First-principles data

amorphous In2O3, In atom (bonded to 5 O; 3.54 Å from the defect) at an O vacancy (charge +2; the missing O was bonded to 4 In; nearest metals In at 2.0 Å, In at 2.4 Å, In at 2.5 Å, In at 2.7 Å and In at 3.2 Å) / HSE06 on r²SCAN geometries (remark: such values missed their lab check, which had only other elements; a learned potential made the glass; includes a lasting rearrangement of the glass) / quadrupole coupling C_Q of ¹¹⁵In: -179 MHz
low-density amorphous structure of InGaZnO<sub>4</sub> at 4.75 grams per cubic centimetre, In atom (bonded to 6 O; to 5 O without the defect; 2.57 Å from the defect) at interstitial H (charge +1; as a hydroxyl; nearest metals In at 2.6 Å, In at 2.6 Å, Ga at 2.8 Å, Zn at 3.4 Å and In at 3.5 Å) / r2SCAN meta-GGA (remark: such values missed their lab check, which had only other elements; a learned potential made the glass) / quadrupole coupling C_Q of ¹¹⁵In: 146 MHz / field-gradient asymmetry η: 0.15
amorphous In-Ga-Zn-O (In:Ga:Zn = 4:1:1), In atom (with a share of the trapped electrons; neighbours O at 2.02, 2.14 and 2.19 Å; nearest metal Ga at 2.77 Å; 2.6 Å from the defect) at interstitial H (charge -1; as a hydroxyl; nearest metals In at 2.6 Å, In at 2.6 Å, Zn at 2.7 Å, In at 2.8 Å and In at 2.8 Å) / r2SCAN meta-GGA (remark: such values missed their lab check, which had only other elements; a learned potential made the glass; metals trap two of the electrons, and in HSE06 such forms are almost never as stable as charge +1) / quadrupole coupling C_Q of ¹¹⁵In: -364 MHz / field-gradient asymmetry η: 0.65
a-In-Zn-O (cation ratio In:Zn = 1:1), In atom (bonded to 6 O at 2.16 to 2.38 Å), defect-free, melt-quenched sample 3 / r²SCAN with semicore states (remark: such values missed their lab check, which had only other elements; a learned potential made the glass) / quadrupole coupling C_Q of ¹¹⁵In: -168 MHz